According to DFT-r2SCAN, Rb4CdU3O12 [Im-3m] has a U–O nearest-neighbor distance of 1.96 angstrom, a Cd–O nearest-neighbor distance of 2.36 angstrom and a Rb–O nearest-neighbor distance of 3.06 angstrom.
According to r2SCAN+rVV10, Tl3PaPu2Te6 [C2/m] has a Pa–Te nearest-neighbor distance of 3.10 angstrom, a Pu–Te nearest-neighbor distance of 3.18 angstrom and a Tl–Te nearest-neighbor distance of 3.43 angstrom.
According to r2SCAN+U+rVV10, NaMn₂InCl₆ [C2/c, monoclinic] has a Mn–Cl nearest-neighbor distance of 2.41 angstrom, a Na–Cl nearest-neighbor distance of 2.68 angstrom and an In–Cl nearest-neighbor distance of 2.81 angstrom.
According to r2SCAN+rVV10, Tl₃Ac₂NpTe₆ [C2/m, monoclinic] has a Np–Te nearest-neighbor distance of 3.19 angstrom, an Ac–Te nearest-neighbor distance of 3.32 angstrom and a Tl–Te nearest-neighbor distance of 3.45 angstrom.